Computed values

crystal & system & theory & remark & core-level Sn 3d5/2 binding energy (from the vacuum level of the adsorbate-free surface, calibrated to one measured line) [eV] \\
\hline
α-cristobalite SiO2(101) slab with single (Q3) silanols at a coverage of 4.9 nm⁻² & Sn atom (bonded to 4 F, and to 2 O of the surface) of intact adsorbed SnF4, surface coverage 0.61 nm⁻² & HSE06 ΔSCF on r2SCAN+rVV10 geometries & its lab check passed, but had no case like this; its calibration, in a metal, may not carry over & 494.14 \\
bare SnO2 rutile (110) surface & surface Sn atom (bonded to 5 O, and to Cl of the adsorbate; 1.5 Å below the adsorbate-free surface's top heavy atom; one of 2 alike) beside the adsorbed product of the step HfCl4 → HfCl3* + Cl*, surface coverage 0.78 nm⁻² & HSE06 ΔSCF on r2SCAN+rVV10 geometries & its lab check passed, but had no case like this; its calibration, in a metal, may not carry over; the product may have lower forms & 493.73 \\